r2SCAN predicts that ordered TiSi0.5Ge0.5 (Pmmm, No. 47) has a DOS near E_F (about ±0.2 eV) of 0.521 states/eV per atom.
PBEsol predicts that LiCaPb (P-6m2) has a DOS near E_F (about ±0.2 eV) of 0.392 states/eV per atom.
PBEsol predicts that ordered Zr0.25Ti0.75N (R-3m, No. 166) (biaxially strained by -1.6% in the (0001) plane) has a DOS near E_F (about ±0.2 eV) of 0.378 states/eV per atom, a strain energy per atom of 8.642 meV per atom and a mean in-plane stress σ_∥ (positive = tensile) of -8.608 GPa.
optB88-vdW predicts that Si7C (P-43m) (+1.6% biaxial strain in the (111) plane) has a DOS near E_F (about ±0.2 eV) of 0.042 states/eV per atom.
r2SCAN gives Mn3CoB4 (Pm, No. 6) a DOS near E_F (about ±0.2 eV) of 0.319 states/eV per atom, a DOS spin polarization near E_F of -43.98 % and a largest on-site spin moment of 2.273 μ_B.
r2SCAN gives Hg3SeTe2 (P-3m1) (remark: doubtful) a DOS near E_F (about ±0.2 eV) of 0.455 states/eV per atom.
r2SCAN predicts that Fe4CoPt2Ni (Cm, No. 8) has a DOS near E_F (about ±0.2 eV) of 0.681 states/eV per atom, a DOS spin polarization near E_F of -59.70 % and a largest on-site spin moment of 3.129 μ_B.
PBEsol predicts that NiAs-type NiBi (uniaxial [0001] strain of +1%) has a DOS near E_F (about ±0.2 eV) of 0.637 states/eV per atom, a Fermi velocity averaged over the Fermi surface of 6.285 10⁵ m/s, a strain energy per atom of 0.547 meV per atom and a uniaxial stress (tension positive) of 0.878 GPa.
SCAN predicts that Th2BiN2 (I4/mmm, No. 139) has a DOS near E_F (about ±0.2 eV) of 0.163 states/eV per atom.
PBE gives ZrTa2Fe (P4/mmm) a DOS near E_F (about ±0.2 eV) of 0.884 states/eV per atom, a Fermi velocity averaged over the Fermi surface of 3.600 10⁵ m/s, a DOS spin polarization near E_F of 3.26 % and a largest on-site spin moment of 0.910 μ_B.
TPSS gives rock-salt VN a DOS near E_F (about ±0.2 eV) of 0.856 states/eV per atom.
SCAN gives NiAs-type BeTe (P63/mmc, No. 194) a DOS near E_F (about ±0.2 eV) of 0.138 states/eV per atom and an energy relative to zinc blende of 546.5 meV per atom.
LDA gives SnZnSeTe (R3m) a DOS near E_F (about ±0.2 eV) of 0.262 states/eV per atom and a Fermi velocity averaged over the Fermi surface of 6.599 10⁵ m/s.
PBE predicts that MgIrAs2 (R3m, No. 160) (under 1.5 GPa) has a DOS near E_F (about ±0.2 eV) of 0.527 states/eV per atom and a Fermi velocity averaged over the Fermi surface of 4.854 10⁵ m/s.
SCAN gives Pd6GeSi2 (P-6) (+2% uniaxial strain along [0001], other dimensions held) (remark: doubtful: the k-mesh, or the interpolation on it, may be too coarse) a DOS near E_F (about ±0.2 eV) of 0.204 states/eV per atom.
optB88-vdW predicts that CdFeOS (R3m, No. 160) ([0001] axis strained by -1.5%, remaining dimensions unchanged) (remark: doubtful: the average over energy may be far from the value at the Fermi level itself, and can even change the other way) has a DOS near E_F (about ±0.2 eV) of 0.692 states/eV per atom.
PBEsol predicts that Ni4N (P-43m, No. 215) (biaxially strained by +2% in the (001) plane) has a DOS near E_F (about ±0.2 eV) of 0.882 states/eV per atom, a strain energy per atom of 0.331 meV per atom and a mean in-plane stress σ_∥ (positive = tensile) of 0.289 GPa.
WC gives LiHg3 (P63/mmc, No. 194) a DOS near E_F (about ±0.2 eV) of 0.296 states/eV per atom.
PBE gives TiMo2CrB4 (Amm2, No. 38) (biaxially strained by +1% in the (100) plane) a DOS near E_F (about ±0.2 eV) of 0.531 states/eV per atom, a DOS spin polarization near E_F of 9.12 %, a largest on-site spin moment of 0.511 μ_B, a strain energy per atom of 3.503 meV per atom and a mean in-plane stress σ_∥ (positive = tensile) of 5.686 GPa.
PBEsol predicts that MnPtCoPd (P4mm) (remark: not the ground state) has a DOS near E_F (about ±0.2 eV) of 0.900 states/eV per atom, a Fermi velocity averaged over the Fermi surface of 3.090 10⁵ m/s, a DOS spin polarization near E_F of -58.65 %, a largest on-site spin moment of 3.634 μ_B, a direction-averaged Drude plasma frequency of 5.680 eV and an in-plane Drude plasma frequency of 5.993 eV.
WC gives MnGa (P4/mmm, No. 123) (cell parameters taken from TiGa) a DOS near E_F (about ±0.2 eV) of 0.613 states/eV per atom, a Fermi velocity averaged over the Fermi surface of 4.322 10⁵ m/s, a DOS spin polarization near E_F of -31.63 % and a largest on-site spin moment of 2.954 μ_B.
LDA predicts that ordered ReS1.5Se0.5 (Cm, No. 8) has a DOS near E_F (about ±0.2 eV) of 0.261 states/eV per atom.
PBE predicts that AgCuAl2 (P-6m2, No. 187) has a DOS near E_F (about ±0.2 eV) of 0.253 states/eV per atom.
PBEsol predicts that ThPd (Pnma) (+1.5% biaxial strain in the (001) plane, other dimensions held) has a DOS near E_F (about ±0.2 eV) of 0.879 states/eV per atom, a strain energy per atom of 7.347 meV per atom and a mean in-plane stress σ_∥ (positive = tensile) of 3.206 GPa.